Calculations on HfGe2Te4Se in Cmcm with r2SCAN+rVV10 yield an energy of formation of -0.45 eV/atom. Calculations on Ca5Au2Cd in I4/mcm, no. 140 with r2SCAN+rVV10 yield an energy of formation of -0.57 eV/atom. Calculations on Cu2HgSiS4 in I-4 with DFT (r2SCAN) yield an energy of formation of -0.48 eV/atom. Calculations on LiCoS2 in P-3m1, no. 164 with DFT (r2SCAN) yield an energy of formation of -0.89 eV/atom. Calculations on K2ReP2 in Ibam with r2SCAN+rVV10 yield an energy of formation of -0.48 eV/atom. With hybrid DFT (HSE06), we obtain for RbHg2TaF8 in P-31c an energy of formation of -2.63 eV/atom. With DFT (r2SCAN), we obtain for Cu3TiTe2S2 in Cmm2, no. 35 an energy of formation of -0.58 eV/atom. With DFT (r2SCAN), we obtain for BaInGaH in P3m1, no. 156 an energy of formation of -0.48 eV/atom. Calculations on ScTi3C4 in R-3m with DFT (r2SCAN) yield an energy of formation of -0.81 eV/atom. Calculations on Pb2InSe2Br in P3m1, no. 156 with r2SCAN+rVV10 yield an energy of formation of -0.66 eV/atom. Calculations on BaHfSb2S6 in R3, no. 146 with DFT (r2SCAN) yield an energy of formation of -1.13 eV/atom. With r2SCAN+rVV10, we obtain for BaMgBiAs in Imm2, no. 44 an energy of formation of -1.01 eV/atom.